Formula & Symmetry & Case & Theory & Remark & Result \\
\hline
L11 PtCu & - & under biaxial strain of +4.5% in the (11-20) plane, other dimensions fixed & HSE06 & - & mean density of states in a window of roughly ±0.2 eV centred on EF 0.331 states/eV per atom; average Fermi velocity 10.11 10⁵ m/s; strain energy 69.54 meV per atom; mean in-plane stress σ∥ (positive = tensile) 15.93 GPa \\
tetragonal Sc2TaNbGe2 & P-4m2, tetragonal & - & revTPSS & - & mean density of states in a window of roughly ±0.2 eV centred on EF 0.936 states/eV per atom \\
L12 Pt3In & - & - & HSE06 & - & mean density of states in a window of roughly ±0.2 eV centred on EF 0.594 states/eV per atom; average Fermi velocity 4.963 10⁵ m/s \\
orthorhombic YGe3 & Cmcm, orthorhombic & under biaxial strain of +0.8% in the (010) plane & PBEsol & - & mean density of states in a window of roughly ±0.2 eV centred on EF 0.323 states/eV per atom; strain energy 1.363 meV per atom; mean in-plane stress σ∥ (positive = tensile) 1.322 GPa \\
LaIr2B2C & I4/mmm & - & vdW-DF-cx & - & mean density of states in a window of roughly ±0.2 eV centred on EF 0.399 states/eV per atom \\
orthorhombic Gd2MnFe2 & Immm, orthorhombic & - & PBEsol & - & mean density of states in a window of roughly ±0.2 eV centred on EF 1.122 states/eV per atom; spin polarization near the Fermi level 0.91 %; highest spin magnetic moment among all atomic sites 7.114 Bohr magnetons \\
ZnAl3 & C2/m & - & BLYP & - & mean density of states in a window of roughly ±0.2 eV centred on EF 0.394 states/eV per atom; average Fermi velocity 12.44 10⁵ m/s \\
orthorhombic SrCaIr2Fe2Si4 & C222, orthorhombic & - & HSE06 & - & mean density of states in a window of roughly ±0.2 eV centred on EF 0.385 states/eV per atom \\
tetragonal AuAg & I41/amd, tetragonal & - & LDA & - & mean density of states in a window of roughly ±0.2 eV centred on EF 0.266 states/eV per atom; average Fermi velocity 12.27 10⁵ m/s \\
tetragonal Ba3Sr & P4/mmm, tetragonal & - & LDA & doubtful: the average over energy may be far from the value at the Fermi level itself, and can even change the other way & mean density of states in a window of roughly ±0.2 eV centred on EF 1.188 states/eV per atom \\
orthorhombic VPd2 & Cmcm, orthorhombic & fixed VCu2 cell & LDA & - & mean density of states in a window of roughly ±0.2 eV centred on EF 0.877 states/eV per atom \\
tetragonal FeIr2Mg3 & P4/mmm, tetragonal & - & HSE06 & not the ground state & mean density of states in a window of roughly ±0.2 eV centred on EF 0.224 states/eV per atom; spin polarization near the Fermi level 1.44 %; highest spin magnetic moment among all atomic sites 3.328 Bohr magnetons \\
Fe5Ir & Cmmm & - & PBEsol & - & mean density of states in a window of roughly ±0.2 eV centred on EF 0.930 states/eV per atom; spin polarization near the Fermi level 22.99 %; shear modulus (VRH average) 95.96 GPa; Hill-averaged Young's modulus 249.2 GPa; highest spin magnetic moment among all atomic sites 2.538 Bohr magnetons; polycrystalline Poisson's ratio ν (Hill average) 0.298 \\
tetragonal Mg2Zr2Zn & I4/mmm, tetragonal & - & HSE06 & - & mean density of states in a window of roughly ±0.2 eV centred on EF 0.542 states/eV per atom \\
rhombohedral AlZn3 & R-3m, rhombohedral & under biaxial strain of +3% in the (0001) plane, other dimensions fixed & MS2 & - & mean density of states in a window of roughly ±0.2 eV centred on EF 0.292 states/eV per atom; average Fermi velocity 14.05 10⁵ m/s \\
hexagonal HfPdGa & P-6m2, hexagonal & - & WC & - & mean density of states in a window of roughly ±0.2 eV centred on EF 0.636 states/eV per atom \\
MgY2Zn & P4/mmm & - & PBEsol+SOC & - & mean density of states in a window of roughly ±0.2 eV centred on EF 1.073 states/eV per atom; average Fermi velocity 2.045 10⁵ m/s \\
BaAgZnAs2 & I-4m2 & - & rSCAN & - & mean density of states in a window of roughly ±0.2 eV centred on EF 0.395 states/eV per atom \\
orthorhombic Ge2Sn5Si & Cmm2, orthorhombic & under biaxial strain of +3% in the (001) plane & LDA & - & mean density of states in a window of roughly ±0.2 eV centred on EF 0.138 states/eV per atom; strain energy 13.57 meV per atom; mean in-plane stress σ∥ (positive = tensile) 2.323 GPa \\
MoAu2 & C2/c & - & SOGGA & - & mean density of states in a window of roughly ±0.2 eV centred on EF 0.942 states/eV per atom \\
δ-Pd2Al3 & P-3m1 & at 4.5 GPa & r2SCAN & - & mean density of states in a window of roughly ±0.2 eV centred on EF 0.210 states/eV per atom \\
Mg6In2N & P4/mmm & - & PBEsol+SOC & doubtful: the average over energy may be far from the value at the Fermi level itself, and can even change the other way & mean density of states in a window of roughly ±0.2 eV centred on EF 0.331 states/eV per atom \\
tetragonal BaScAl & P4/nmm, tetragonal & fixed BaScSn cell & PBEsol & - & mean density of states in a window of roughly ±0.2 eV centred on EF 0.828 states/eV per atom \\
tetragonal Hf4NiSi & I422, tetragonal & - & HSE06 & - & mean density of states in a window of roughly ±0.2 eV centred on EF 0.742 states/eV per atom \\
orthorhombic Ca2IrCuN2 & Pmmm, orthorhombic & - & HSE06 & - & mean density of states in a window of roughly ±0.2 eV centred on EF 0.104 states/eV per atom; shear modulus (VRH average) 56.85 GPa; Hill-averaged Young's modulus 145.8 GPa; polycrystalline Poisson's ratio ν (Hill average) 0.282; polycrystalline P-wave velocity 5.480 km s⁻¹; transverse elastic wave velocity in the polycrystal 3.018 km s⁻¹ \\
hexagonal Sr2Cu2SiGe & P-6m2, hexagonal & - & PBEsol+SOC & - & mean density of states in a window of roughly ±0.2 eV centred on EF 0.747 states/eV per atom \\
tetragonal TiMoRu3Ir3 & P4mm, tetragonal & - & revTPSS & - & mean density of states in a window of roughly ±0.2 eV centred on EF 0.804 states/eV per atom \\
hexagonal PdSn & P63/mmc, hexagonal & - & SG4 & - & mean density of states in a window of roughly ±0.2 eV centred on EF 0.460 states/eV per atom; average Fermi velocity 8.197 10⁵ m/s \\
tetragonal CaY2InC & P4/mmm, tetragonal & - & rSCAN & - & mean density of states in a window of roughly ±0.2 eV centred on EF 0.814 states/eV per atom \\
CdSbAs & P3m1 & - & r²SCAN+D4 & - & mean density of states in a window of roughly ±0.2 eV centred on EF 0.361 states/eV per atom; average Fermi velocity 8.417 10⁵ m/s \\
Co3NiSi4 & R3 & - & vdW-DF3-opt2 & - & mean density of states in a window of roughly ±0.2 eV centred on EF 0.385 states/eV per atom \\
rhombohedral TiNb4 & R-3m, rhombohedral & - & PBEsol & - & mean density of states in a window of roughly ±0.2 eV centred on EF 1.511 states/eV per atom; shear modulus (VRH average) 38.72 GPa; Hill-averaged Young's modulus 107.8 GPa; elastic tensor component C11 217.6 GPa; elastic tensor component C12 135.9 GPa; elastic tensor component C13 144.2 GPa \\